DFT results

With r2SCAN with HSE06 band edges, we obtain for O on S's site in Cd5OS4 (space group I-4m2) (site 4f at 0 0.5 0.66, in the growth that favours it most) an E_form (EF at midgap) of 0.24 eV.